Cd2Zn2Se3Te (space group P3m1, trigonal) by PBE0 -> calculated smallest direct gap 1.396 eV, median energy of the optical transitions 6.381 eV
SrGeH6 (space group Fm-3m) by PBEsol+D3(BJ)-ATM (remark: without LO-TO splitting) -> highest zone-center phonon 1923 cm-1